Computed values

## AsRbSn (No. 160)
PBEsol on HSE06 bands with spin–orbit coupling results
orientation-averaged electron mobility at 300 K: 1626 cm² V⁻¹ s⁻¹
electron mobility in the ab plane at 300 K: 1854 cm² V⁻¹ s⁻¹
μn (∥ c, T = 300 K): 1169 cm² V⁻¹ s⁻¹
μh (300 K, directional average): 129.5 cm² V⁻¹ s⁻¹
μh in the basal plane at 300 K: 56.86 cm² V⁻¹ s⁻¹
hole mobility μh along [001] at 300 K: 274.9 cm² V⁻¹ s⁻¹

## BaPbTe2 (R3m)
PBEsol on HSE06 bands with spin–orbit coupling results
orientation-averaged electron mobility at 300 K: 91.78 cm² V⁻¹ s⁻¹
electron mobility in the ab plane at 300 K: 118.2 cm² V⁻¹ s⁻¹
μn (∥ c, T = 300 K): 38.89 cm² V⁻¹ s⁻¹

## BeTe (F-43m)
PBEsol on HSE06 bands with spin–orbit coupling results
orientation-averaged electron mobility at 300 K: 376.4 cm² V⁻¹ s⁻¹
electron mobility at 300 K averaged over directions in the strained plane: 376.4 cm² V⁻¹ s⁻¹
μn (300 K, normal to strain plane): 376.4 cm² V⁻¹ s⁻¹
μh (300 K, directional average): 508.9 cm² V⁻¹ s⁻¹
hole mobility at 300 K averaged over directions in the strained plane: 508.9 cm² V⁻¹ s⁻¹
out-of-plane hole mobility at 300 K (normal to the strain plane): 508.9 cm² V⁻¹ s⁻¹
experimental value: hole mobility 20 cm²/(V s) (zincblende, 298 K)

## GaInN2 (No. 160), at 8 GPa
PBEsol on HSE06 bands with spin–orbit coupling results
orientation-averaged electron mobility at 300 K: 2463 cm² V⁻¹ s⁻¹
electron mobility in the ab plane at 300 K: 2331 cm² V⁻¹ s⁻¹
μn (∥ c, T = 300 K): 2729 cm² V⁻¹ s⁻¹
μh (300 K, directional average): 92.85 cm² V⁻¹ s⁻¹
μh in the basal plane at 300 K: 120.1 cm² V⁻¹ s⁻¹
hole mobility μh along [001] at 300 K: 38.35 cm² V⁻¹ s⁻¹